{"formula": "4H-SiC", "sg": "#186", "case": "Al_Si–C_i, 4H polytype, charge 0, spin 1/2, on the quasi-cubic site of Si, about Cs symmetry, nucleus: C with 4 Si at 1.88 to 1.91 Å, 2.72 Å from the atom with the most spin, mean of 2 alike", "xc": "HSE06", "¹³C hyperfine A-tensor eigenvalue closest to zero [MHz]": 39.8, "¹³C hyperfine tensor eigenvalue with the second-largest absolute value [MHz]": 40.1, "principal ¹³C hyperfine coupling constant of largest magnitude [MHz]": 52.0, "core spin-polarisation contribution to the ¹³C Fermi contact term [MHz]": -3.34}